Computed values

Compound; System; Theory; Remark; Result
amorphous form of HfOF2; reaction Hf(PMe3)* + 4 F* → Hf vacancy + HfF4(PMe3)(g) at a top Hf atom (originally bonded to 6 F), lateral cell area of 1.39 nm²; ωB97M-V//r2SCAN+rVV10; "not checked against measurements; one site of one small amorphous model"; desorption energy of the volatile etch product 3.37 eV
a bilayer of WSiGeN4 (N-Si-N-W-N-Ge-N from the bottom) on WSiGeN4 (N-Ge-N-W-N-Si-N from the bottom) in AbBcBbA BcCaCcB stacking; sites lettered from the bottom, anions in capitals; HSE06-D3(BJ) on r2SCAN+rVV10 geometries; not checked against measurements; ΔV (top vacuum − bottom vacuum) 152.3 mV
Ge-I; point defect Mn_{Ge}, 1×10^20 uncharged defects per cm³, each with 3 unpaired electrons; HSE06 (partly with r2SCAN force constants) + T-matrix and Boltzmann transport; "the same calculation in r2SCAN missed its lab check; leaves out scattering by the defect's spin or reorientation; from a small supercell, whose images affect the defect strongly"; "lattice thermal conductivity at 300 K with defect scattering from the mass difference only 65.1 W/(m·K); κ_lat at 300 K with the defect modeled as a pure force-constant perturbation 30.5 W/(m·K)"
hydroxylated α-Al2O3(1-102) (4.1 terminal OH/nm², 4.1 bridging OH/nm²); band of the symmetric C-H stretch of CH3 bonded to Si (3 modes per cell) at the reacting site after the step O-H* + SiMe3(NMe2) → O-SiMe3* + HNMe2, lateral cell size 1.2 nm²; DFT (PBEsol); "such values missed their lab check in r2SCAN+rVV10; the product may have lower forms"; intensity-weighted average harmonic wavenumber 2907 cm^-1
m-HfO2(001) on a-SiO2; "Hf atom (bonded to 6 O at 1.97 to 2.19 Å; 2.4 Å from the defect's centre; 1.2 Å into the monoclinic HfO2 from the interface) at an O vacancy (charge +2; 0.8 Å into the monoclinic HfO2 from the interface) in a stack"; hybrid DFT (HSE06); one small model of the interface; q_Hf (IAO, ground state) 1.58 e
amorphous In-Ga oxide (In:Ga = 1:5); "O atom (bonded to 1 In and 2 Ga; 3.72 Å from the defect) at interstitial H (charge -1; as a hydroxyl; nearest metals Ga at 2.5 Å, Ga at 2.6 Å, Ga at 2.8 Å, Ga at 3.0 Å and Ga at 3.2 Å)"; LAK on r2SCAN geometries; "such values missed their lab check; a learned potential made the glass; metals trap two of the electrons, and in HSE06 such forms are almost never as stable as charge +1; includes a lasting rearrangement of the glass"; electric quadrupole coupling constant C_Q of the O-17 nucleus 5.34 MHz
Ir(111) + 1/4 ML O (fcc hollows, 2×2); "band of the antisymmetric deformation of CH3 bonded to C (mixed with the bend of CH bonded to two C and Ru; 2 modes per cell) at the reacting site after the step Ru(EtCp)2 → C14H17Ru* + H* (Ru(EtCp)2 dissociates at a C-H bond of an ethyl's CH3), lateral cell size 1.0 nm²"; rev-vdW-DF2; "not checked against measurements; the product may have lower forms"; integrated IR absorption intensity per cell, polarised along the surface normal 0.1 km/mol
the gas-phase ligand exchange Ta(CH3O)5 + Zn(C2H5)2 → Ta(C2H5)(CH3O)4 + Zn(C2H5)(CH3O); -; ωB97X-D3(BJ); -; "Ta–O interatomic distance for the bond that reacts in the first reactant 1.92 Å; Mayer's bond order for the reacting tantalum-oxygen bond in the first-listed reactant 1.05; net charge on the Ta atom in reactant 1 by Hirshfeld partitioning 0.87 e; d(Zn–C) of the reacting bond in the second reactant 1.96 Å; Mayer bond order of the second reactant's reacting zinc–carbon bond 0.97; Hirshfeld (stockholder) charge of zinc in the second reactant 0.48 e"